Compound & Case & Theory & Remark & Result \\
\hline
gaseous SiMe2(SMe) & name: (methanethiolato)dimethylsilicon & binary-encounter-Bethe (BEB) theory on G0W0 levels//ωB97X-D3(BJ) & not checked against measurements & ⟨σ_ion v⟩ for Maxwellian electrons at kT_e = 2 eV 9e-16 m³/s; ⟨σ_ion v⟩ for Maxwellian electrons at kT_e = 3 eV 5.6e-15 m³/s; ⟨σ_ion v⟩ for Maxwellian electrons at kT_e = 5 eV 3e-14 m³/s; ⟨σ_ion v⟩ for Maxwellian electrons at kT_e = 10 eV 1.4e-13 m³/s \\
amorphous Ga2O3 & O atom (bonded to 3 Ga; to 4 Ga without the defect; 2.88 Å from the defect) at interstitial H (charge -1; as H on metal; nearest metals Ga at 1.5 Å, Ga at 2.5 Å, Ga at 2.8 Å, Ga at 3.2 Å and Ga at 3.4 Å) & DFT-r2SCAN & not checked against measurements; a learned potential made the glass; usually not the lowest form at this charge; without the cell's charged background, about 0.2 eV higher per unit of positive charge; with the core hole its sign may differ & initial-state O 1s core-level binding energy shift relative to the O average in the defect-free film -0.42 eV; initial-state contribution to the O 1s binding energy shift, referenced to the same atom with no defect present -0.61 eV \\